First-principles data

We ran r2SCAN+rVV10 shifted to the HSE06 gap on Sr2NpZrS6 (#14) and found that its theoretical absorption onset relative to the band gap is 0.15 eV, its energy at which direct absorption first reaches 10 per micrometre is 3.18 eV, its direct contribution to the absorption coefficient at 589 nm is 0.00 per μm and its ideal PCE at 0.5 μm absorber thickness (direct transitions only) is 9.7 %.